Calculated properties

[r2SCAN] TiCoSi (P-62m, No. 189), Ta substitutional on Ti, sublattice concentration 1/9: energy of substitution = 0.48 eV
[MACE-MPA-0 (machine-learned potential)] CrN (chromium nitride) (I4/mmm, No. 139), Sb substitutional on Cr, sublattice concentration 1/16: energy of substitution = 3.23 eV
[TM] Ba2CaAu (P4/mmm, No. 123), Zn substitutional on Au, sublattice concentration 1/8 (remark: doubtful: it includes the strain energy of another functional's geometry): energy of substitution = 1.01 eV
[HSE06] CuAu-ordered copper indium sulfide (P-4m2, No. 115), Ge substitutional on Cu, sublattice concentration 1/8 (remark: doubtful: it includes the strain energy of another functional's geometry): energy of substitution = 3.05 eV
[HSE06] GeGa2O4 (Ama2, No. 40), N substitutional on O (site 1 of 3), sublattice concentration 1/24: energy of substitution = 4.64 eV
[mBEEF] Sr2AuIn3 (Cm), Cd substituting for In (site 3 of 3), 1 in 12 (remark: doubtful: it includes the strain energy of another functional's geometry): energy of substitution = 0.28 eV
[PBEsol] fergusonite lanthanum niobate (C2/c, No. 15), As substitutional on Nb, sublattice concentration 1/4 (remark: doubtful: two programs disagree under PBEsol): energy of substitution = 4.80 eV
[HSE06+D3(BJ)] TeSe2 (C2, No. 5), Al substitutional on Te, sublattice concentration 1/8: energy of substitution = -1.26 eV
[HSE06] chromium gallium carbide MAX phase (P6_3/mmc, No. 194), Li substitutional on Ga, sublattice concentration 1/8 (remark: doubtful: it includes the strain energy of another functional's geometry): energy of substitution = 0.40 eV
[MACE-MPA-0+D3(BJ) (machine-learned potential)] Al3P2Sb (I-4m2, No. 119), Si substitutional on Al (next to 2 P and 2 Sb), sublattice concentration 1/15: energy of substitution = 0.92 eV
[HSE06] V2CrMn (P4/mmm, No. 123), Zn substitutional on Mn, sublattice concentration 1/8: energy of substitution = -0.61 eV
[PBEsol] CsKPdH4 (I-4m2, No. 119), Sr substitutional on Cs, sublattice concentration 1/4: energy of substitution = -0.78 eV
[r2SCAN] SrFe2OSe2 (Pmmn, No. 59), S substitutional on Se, sublattice concentration 1/8 (remark: not the ground state): energy of substitution = -0.38 eV
[PET-MAD-S 1.6 (machine-learned potential)] Pt2PdAl (Fmmm, No. 69), Ge substitutional on Al, sublattice concentration 1/8: energy of substitution = 1.44 eV
[HSE06] Al6C3N2 (R-3m, No. 166), Te substitutional on N, sublattice concentration 1/8 (remark: doubtful: it includes the strain energy of another functional's geometry): energy of substitution = 6.22 eV
[PET-OMat-S (machine-learned potential)] ordered In0.25Ga0.75P0.75Sb0.25 (Pm, No. 6), Cd substitutional on In, sublattice concentration 1/4: energy of substitution = 0.49 eV